Calculated properties

Within ωB97M-V/C-PCM//B3LYP-D4, the breaking of the germanium-germanium bond in Ge(GeH3)2(OH)-GeH3 (a molecular model of germanium) by liquid water (direct mechanism in pure water, no adduct, 3 extra explicit H2O) (remark: this method missed its lab check; rough, as its top isn't a saddle; ωB97M-V's barriers for Ge and SiGe are far above those from measured etch rates) is found to have an effective activation Gibbs energy at 25 °C (maximum rise above the lowest preceding minimum, reactants included) of 156.5 kJ/mol and a log10 of the pseudo-first-order Eyring rate constant per bond in s⁻¹ at 25 °C in pure water of -14.6.
Within ωB97M-V//ωB97X-D3(BJ), gaseous (CH3)2NCH2CH2N(CH2)CH3 (remark: not checked against measurements; the ion is at best metastable) is found to have an adiabatic electron affinity E_ea of -0.13 eV.
A Ga atom (bonded to 4 O; to 5 O without the defect; 2.25 Å from the defect) at an O vacancy (charge +2; the missing O was bonded to 3 In and 1 Ga; nearest metals In at 2.2 Å, Ga at 2.2 Å, In at 2.4 Å, In at 2.7 Å and Zn at 3.0 Å) in In-Ga-Zn oxide (amorphous, 4:1:1 metal atomic ratio) was studied in LAK on r2SCAN geometries (remark: such values missed their lab check; a learned potential made the glass; includes a lasting rearrangement of the glass), where its ⁷¹Ga quadrupolar coupling constant C_Q equals 29.3 MHz.
Within r2SCAN+rVV10, the etch step (*Ge)SiF3 → *GeF + SiF2(g) (SiF2 leaving; once the site has reacted with 2 F2) on Si0.5Ge0.5(100)(2×1) with one F per dimer atom (initial bond lengths at one Si site: Si–F 1.56, 1.59, 1.59 Å, Si–Ge 2.36 Å, cell area 1.22 nm²) (remark: this method missed its lab check on barriers; a lower path may exist; one random arrangement of the alloy; other bonds change too; the products lie above the transition state; the saddle covers only part of the step; the saddle may be that of another motion) is found to have an E_a of 2.73 eV and an effective barrier including desorption, defined as the largest rise from any state to a later state of 3.46 eV.
The reaction O-H* + Hf(NMe2)4 → O-Hf(NMe2)3* + HNMe2 (Hf(NMe2)4 = tetrakis(dimethylamido)hafnium) at a full inhibitor layer of aniline (bound by aniline + OH* → C6H6N* + H2O; 2.7 per nm²) on amorphous MoO3 with 4.1 OH per nm² (a model of molybdenum's native oxide) (1.46 nm² cell) was studied in optB88-vdW//r2SCAN+rVV10 (remark: not checked against measurements; one patch of a glass that a learned potential made), where its reaction energy to the adsorbed products, relative to the separated reactants equals -3.16 eV.
the layered Ruddlesden-Popper perovskite Ba4Hf3O10 (zero-stress I4/mmm geometry, axes as in the high-symmetry RP parent cell, a ≤ b) was studied in PBEsol on r2SCAN+rVV10 geometries (remark: not checked against measurements), where its avg. O Born effective charge (BEC, aa component) equals -2.80 e, its average Born effective charge of O along the b axis equals -2.80 e and its Born effective charge along c averaged over all O ions equals -2.80 e.
Within PBE0-D3(BJ)//ωB97X-D3(BJ), dissociative ionization of gaseous Sn(NH2)3 by electron impact to give Sn(NH2)2 + NH2⁺ + 2 e⁻ (remark: not checked against measurements) is found to have a thermochemical threshold at 0 K of 12.36 eV.
Within transition-state theory on r2SCAN+rVV10 (no better than guessing on published processes), the initial uptake of Hf(NO3)4 after the inhibitor butanethiol (100 Pa; a full layer wherever it stays) on Cu(111) (clean) vs. a-SiO2 (4.1 OH nm⁻²) (under 10 Pa of precursor) (remark: this method missed its lab check on sticking probabilities; first steps on ideal surfaces, not a film's selectivity; one patch of a glass that a learned potential made; the slab has a lower form; this approach missed its lab check on selectivity; uptake on Cu(111) may be too high) is found to have a decadic logarithm of the uptake rate ratio r(Cu(111))/r(SiO2) at 250 °C of -23.5.
Within r2SCAN ΔSCF, an In atom (neighbours O at 2.12, 2.21, 2.22, 2.25 and 2.46 Å; H at 1.79 Å; nearest metal Ga at 3.09 Å; 1.79 Å from the defect) at an O vacancy holding two H (charge 0; as two H on metals; the missing O was bonded to 2 In, 1 Ga and 1 Zn; nearest metals Ga at 1.8 Å, In at 2.2 Å, In at 2.3 Å, Zn at 2.3 Å and In at 3.6 Å) in a-InGaZnO4 obtained at a quenching rate of 270 K ps⁻¹ (remark: not checked against measurements; a learned potential made the glass) is found to have a core-electron binding energy shift ΔCEBE of In 3d from the In mean in the defect-free film of -0.48 eV.
A C atom (in C2H4; bonded to 2 H and C, and to 2 Mo of the surface) of the adsorbed product of the step Et* → CH2=CH2* + H* (earlier: Et is adsorbed alone) on bare Mo(110) (coverage 0.89 per nm²) was studied in r2SCAN+rVV10 (remark: the product may have lower forms), where its shortest C–H bond equals 1.09 Å, its length of the longest carbon–hydrogen bond equals 1.13 Å, its d_C-C equals 1.50 Å, its minimum C–Mo bond distance to the substrate equals 2.18 Å, its longest adsorbate–surface C–Mo bond equals 2.47 Å and its height z (z = 0 at the top heavy atom of the adsorbate-free surface) equals 2.0 Å.
Tetrakis(tert-butoxo)hafnium adsorbed on a full inhibitor layer of butylphosphonic acid (bound by BuPO3H2 + OH* → PC4H10O3* + H2O; 3.4 per nm²), less one molecule per cell, on amorphous SiO2 surface with an OH density of 4.1 nm⁻² (1.45 nm² surface unit cell) was studied in ωB97M-V//r2SCAN+rVV10 (remark: not checked against measurements; one patch of a glass that a learned potential made; the slab has a lower form), where its molecular ΔE_ads (negative for binding) equals -1.55 eV.
N on O's site (4.3 Å into the monoclinic HfO2(010) from the electrode's outer plane; nearest its centre are N at 0.0 Å, Hf at 2.1 Å and Hf at 2.2 Å) in a stack of m-HfO2(010) with TiN(001) top and bottom electrodes was studied in PBEsol on r2SCAN geometries (remark: atoms' shifts narrowly missed their lab check; one small model of the interface; the stack has a lower, rebuilt form; includes a wider rearrangement of the stack), where its defect-induced initial-state Hf 4f core-level shift for one atom 2.1 Å from the defect center equals -0.61 eV, its defect-induced initial-state Hf 4f binding-energy shift for one atom 2.2 Å from the defect center (lower-valued of 2 site types at that distance) equals -0.34 eV, its initial-state Hf 4f core-level shift (CLS) in binding energy due to the defect for a single atom at 2.2 Å from its centre (higher in value of 2 inequivalent sites there) equals 0.10 eV, its defect-induced initial-state Hf 4f core-level shift for one atom 2.3 Å from the defect center equals -0.23 eV, its defect-induced initial-state O 1s core-level shift for one atom 2.6 Å from the defect center equals -0.14 eV and its defect-induced initial-state O 1s binding-energy shift for one atom 2.7 Å from the defect center (lower-valued of 2 site types at that distance) equals -0.32 eV.
Within RPBE//rev-vdW-DF2, the reaction MoO2Br2* + H* → MoO2Br* + HBr* on Si-terminated Mo3Si(110) (remark: this method puts whole depositions too far uphill) is found to have a ΔE of reaction with adsorbates at infinite separation of 0.60 eV.
Within HSE06 (relaxed in HSE06), V_O in amorphous In-Zn-O (In:Zn = 1:5 at. ratio) (sample #5, 150 atoms) (remark: a learned potential made the glass; not checked against measurements; the RPA puts such levels lower in energy) is found to have a +2/0 transition level depth below the conduction band edge, from the global-minimum site of each charge state of -0.05 eV.
one Ag atom on suspended single-layer 1H-MoSe2 with two adjacent Se2 double vacancies, each an empty column (at the top of the penetration barrier) was studied in r2SCAN+rVV10, where its ΔE_def(sheet) equals 0.40 eV.
gaseous AlH(NH3) (name: amminehydridoaluminium) was studied in binary-encounter-Bethe (BEB) theory on Hartree-Fock orbitals with an ωB97M-V threshold (remark: not checked against measurements), where its σ_ion (total, electron impact, 8 eV) equals 0.739 Å², its σ_ion (total, electron impact, 10 eV) equals 1.92 Å², its σ_ion (total, electron impact, 12 eV) equals 2.89 Å², its σ_ion (total, electron impact, 15 eV) equals 4.20 Å², its σ_ion (total, electron impact, 20 eV) equals 5.73 Å² and its σ_ion (total, electron impact, 30 eV) equals 7.47 Å².
atomic F adsorbed on Rh(111) was studied in detailed balance with unit sticking on rev-vdW-DF2 (remark: this method missed its lab check on binding energies), where its desorption rate constant at 200 °C, log10(k/s⁻¹) equals -25.5, its desorption rate constant at 300 °C, log10(k/s⁻¹) equals -18.5 and its desorption rate constant at 400 °C, log10(k/s⁻¹) equals -13.7.
A lanthanum dopant on a zirconium site (La_Zr) in baddeleyite (ZrO2) (charge +2, spin 3/2, about C1 symmetry, nucleus: Zr with 7 O at 2.01 to 2.35 Å, 6.66 Å from the atom with the most spin) was studied in PBEsol on HSE06 geometries (remark: a lower, rearranged state exists; the isotropic part is numerically unsure by about 3 MHz; the isotropic part lacks core polarization), where its isotropic ⁹¹Zr HFCC equals 3.16 MHz.
a slab model of the orthorhombic Pca21 HfO2 (001) surface (free-standing, 6 cation layers) (polar axis c, 1×2 cell, with 2 × (OH⁻ added on the positive face and H⁺ added on the negative face), doped with 1 Al for Hf and 1 interstitial H per 52 Å² cell, dopants in the outermost cation layer at the polarization's positive face) was studied in one-shot HSE06 on r2SCAN+rVV10 orbitals and geometries (remark: the same calculation in r2SCAN+rVV10 missed its lab check), where its E(Al in the given layer) − E(Al at the film center) equals -1.489 eV per Al.
atomic H adsorbed on Ru(0001), with a full layer of H in fcc hollows (surface concentration 0.99E14 cm-2) was studied in rev-vdW-DF2, where its shortest adsorbate–surface H–Ru distance equals 1.61 Å.
Within r2SCAN+rVV10 on rev-vdW-DF2 geometries, an ordered monolayer of the phosphonic acid C4H11O3P (R-PO(OH)2 → RPO3H* + ½ H2, R = butyl) on bare Cu(100) (4.51 molecules per nm², 2 per cell) (remark: not checked against measurements) is found to have an energy change per molecule on reaction of the gas with the uncoated surface (negative if energy is released) of -2.32 eV and a substrate work function before coating of 4.65 eV.
an O vacancy near the interface of amorphous HfO2 on one-layer WSe2 (2.0 Å into the amorphous HfO2 from interface 1, total charge 0, reaction: the O vacancy + H2 → 2 H on its cations) was studied in HISS (remark: one path at one site in one model; the start was held apart, and is no minimum; the H2 is bound to the site; not checked against measurements), where its formation energy of the initial state from the neutral site and gas-phase H2 equals 0.07 eV.
N atom adsorbed on the clean Ir(111) surface (surface concentration 0.98E14 cm-2) was studied in rev-vdW-DF2, where its shortest adsorbate–surface N–Ir distance equals 1.95 Å.
Within LC-ωPBE-D3(BJ)/SMD//B3LYP-D4, the aqueous cleavage of the Si-O bond of Si(OH)3-OCH3 (a cluster model of deposited SiO2) by water (in neat water with 3 additional explicit waters, associative route) (remark: this method missed its lab check; the change with temperature is unreliable) is found to have a log10 of the pseudo-first-order Eyring rate constant per bond in s⁻¹ at 80 °C in pure water of -1.6 and a log10 of the pseudo-first-order Eyring rate constant per bond in s⁻¹ at 160 °C in pure water of -0.7.